When a C atom (in C3H5O2; bonded to 2 H and 2 C) of reacted EtCOOH (split into C3H5O2 (on Al) and H (on O)) on bare alpha-Al<sub>2</sub>O<sub>3</sub> (0001) (areal coverage of 0.73 per square nanometer) is calculated with r²SCAN ΔSCF on r²SCAN+rVV10 geometries (remark: other products may be lower), the carbon 1s ionisation energy referred to the adsorbate-free surface's vacuum level after calibration against a single measured line is 290.59 eV.
When a C atom (bonded to 3 H and Al; one of 2 alike) of intact adsorbed AlMe2(OiPr) on unpassivated silicon (100) in the p(2×2) tilted-dimer structure (areal coverage of 0.85 per square nanometer) is calculated with HSE06 ΔSCF on r²SCAN+rVV10 geometries (remark: its lab check passed, but had no case like this; at best metastable, as a reacted form is lower), the carbon 1s ionisation energy referred to the adsorbate-free surface's vacuum level after calibration against a single measured line is 288.26 eV.
We ran PBEsol ΔSCF on r²SCAN+rVV10 geometries on a C atom (bonded to H and 2 C, and to Ir of the surface; one of 4 alike) of intact adsorbed benzotriazole on clean (111) surface of iridium (areal coverage of 0.98 per square nanometer) (remark: its lab check passed, but had no case like this) and found that its C 1s binding energy (referenced to the Fermi level, calibrated to one measured line) is 284.50 eV.
When a C atom (bonded to 3 H and C; the lower in binding energy of 2 such; one of 3 alike) of gaseous (tert-butylimido)tris(diethylamido)niobium (Nb(NtBu)(NEt2)3) (free molecule) is calculated with RPBE ΔSCF on r²SCAN+rVV10 geometries (remark: its lab check passed, but lacked some of these elements), the C 1s core-electron binding energy (CEBE) relative to vacuum after calibration to a single measured line is 289.71 eV and the ΔBE(C 1s) vs. gas-phase CH<sub>4</sub> (reference C bonded to 4 H) is -1.13 eV.
We ran PBEsol ΔSCF on r²SCAN+rVV10 geometries on a C atom (bonded to H and 2 C; one of 5 alike) of intact adsorbed aniline on Ru(0001)-p(2×2)-O (θ = 1/4, hcp sites) (areal coverage of 0.99 per square nanometer) (remark: its lab check passed, but had no case like this) and found that its C 1s binding energy (referenced to the Fermi level, calibrated to one measured line) is 284.32 eV.
We ran HSE06 ΔSCF on r²SCAN+rVV10 geometries on a surface C atom (bonded to 3 H; 1.0 Å below the adsorbate-free surface's top heavy atom) beside reacted atomic F (bonded to the surface, from which CH3 came loose) on non-crystalline SiO<sub>2</sub> carrying 4.1 Si-CH<sub>3</sub> terminations per nm² of surface (areal coverage of 0.69 per square nanometer) (remark: its lab check passed, but had no case like this; one small patch, and a learned potential made the glass; other products may be lower; less sure, as electrons probably drifted into a level that the hole pulls down; about the mean of a spin-split line) and found that its carbon 1s ionisation energy referred to the adsorbate-free surface's vacuum level after calibration against a single measured line is 290.31 eV.
When a C atom (in C5H7O2, which has no bond to the surface; bonded to 3 H and C; one of 2 alike) of reacted acetylacetone (enol) (split into C5H7O2 (with no bond to the surface) and H (on N)) on NH<sub>2</sub>- and NH-covered beta-phase Si<sub>3</sub>N<sub>4</sub>(0001) (6.0 and 6.0 per nm², respectively) (areal coverage of 0.67 per square nanometer) is calculated with r²SCAN ΔSCF on r²SCAN+rVV10 geometries (remark: its lab check passed, but had no case like this; other products may be lower), the carbon 1s ionisation energy referred to the adsorbate-free surface's vacuum level after calibration against a single measured line is 288.92 eV.
When a C atom (in C12H14Hf; bonded to 3 H and C; 1.1 Å above the adsorbate-free surface's top heavy atom) of the adsorbed product of the step O-H* + O-Hf(MeCp)2(OMe)* → (O)2Hf(MeCp)2* + MeOH (earlier: Hf(MeCp)2Me(OMe) binds at O-H and loses Me as CH4) on hydroxylated m-HfO<sub>2</sub>(-111) slab with 2.3 singly coordinated and 2.3 bridge-bonded OH groups per nm² of surface (areal coverage of 0.76 per square nanometer) is calculated with PBEsol ΔSCF on r²SCAN+rVV10 geometries (remark: its lab check passed, but had no case like this; the product may have lower forms), the carbon 1s ionisation energy referred to the adsorbate-free surface's vacuum level after calibration against a single measured line is 290.19 eV.